1. RuCu3Al8 [Pm-3m, No. 221], Cd_Al, 1 in every 32 substituted: HSE12s mean density of states in a window of roughly ±0.4 eV centred on EF 0.319 states/eV per atom
2. HfTa2Nb2 [R-3m, No. 166], neutral Ta_Hf, supercell size: 35 atoms: optB88-vdW mean density of states in a window of roughly ±0.4 eV centred on EF 1.373 states/eV per atom
3. Pd7CuP2 [Fmmm], Au substituting for Pd (12-fold site), 1 in 21: PBEsol (remark: doubtful: it relaxed to a cell whose proportions differ from the given one's by over 8%) mean density of states in a window of roughly ±0.4 eV centred on EF 0.458 states/eV per atom
4. V3W5 [Im-3m], Sn substituting for V, 1 in 12: PBEsol mean density of states in a window of roughly ±0.4 eV centred on EF 0.689 states/eV per atom
5. manganese aluminum [Pm-3m, No. 221], Cr_Al, 1 in every 16 substituted: r²SCAN-L mean density of states in a window of roughly ±0.4 eV centred on EF 0.785 states/eV per atom, spin polarization P close to the Fermi level -11.87 %, total magnetic moment per cell 45.82 μ_B, highest spin magnetic moment among all atomic sites 3.054 μ_B
6. BaPt4Al6 [P-6m2, No. 187]: r²SCAN+rVV10+SOC mean density of states in a window of roughly ±0.4 eV centred on EF 0.347 states/eV per atom
7. Pd12Ag3Cu [P4/mmm, No. 123], neutral V_Pd (site 2 of 5), supercell size: 32 atoms: r2SCAN mean density of states in a window of roughly ±0.4 eV centred on EF 0.921 states/eV per atom
8. WMoIrRh [Pmmm, No. 47]: LDA mean density of states in a window of roughly ±0.4 eV centred on EF 0.585 states/eV per atom
9. Au3Ag12Cu [P4/mmm, No. 123], Pd_Ag (site 1 of 5), 1 in every 24 substituted: HSE06 mean density of states in a window of roughly ±0.4 eV centred on EF 0.267 states/eV per atom
10. Zr2RuGe2 [P4/mbm, No. 127], neutral Ru_i, supercell size: 30 atoms: HSE06 mean density of states in a window of roughly ±0.4 eV centred on EF 0.290 states/eV per atom
11. BaMg11Zn [C2/m, No. 12]: PBEsol mean density of states in a window of roughly ±0.4 eV centred on EF 0.463 states/eV per atom
12. MnCu3Fe2Ge6 [C2/m, No. 12]: r2SCAN mean density of states in a window of roughly ±0.4 eV centred on EF 0.467 states/eV per atom, spin polarization P close to the Fermi level 5.37 %, highest spin magnetic moment among all atomic sites 2.894 μ_B, formation energy referenced to the Cmmm phases of Mn2FeGe3 and Cu2FeGe3 3.669 meV atom⁻¹
13. La2Ir4CoAs3 [P-4m2, No. 115], neutral V_Ir (site 2 of 3), supercell size: 30 atoms: r²SCAN+rVV10 mean density of states in a window of roughly ±0.4 eV centred on EF 0.483 states/eV per atom, spin polarization P close to the Fermi level -12.32 %, total magnetic moment per cell 7.438 μ_B, highest spin magnetic moment among all atomic sites 2.148 μ_B
14. K2Mo3As3 [P-6m2, No. 187], Ge_As (site 1 of 2), 1 in every 12 substituted: HSE06 mean density of states in a window of roughly ±0.4 eV centred on EF 0.308 states/eV per atom
15. IrCo6Ni5 [Cmmm, No. 65], Pd_Co (next to 4 Co, 2 Ir and 6 Ni), 1 in every 18 substituted: PBEsol mean density of states in a window of roughly ±0.4 eV centred on EF 1.218 states/eV per atom, spin polarization P close to the Fermi level -49.60 %, total magnetic moment per cell 39.88 μ_B, highest spin magnetic moment among all atomic sites 1.728 μ_B
16. Ta4WSe10, Nb substituting for Ta (site 4 of 4) in a sheet, 1 in 8: r²SCAN+SOC mean density of states in a window of roughly ±0.4 eV centred on EF 0.419 states/eV per atom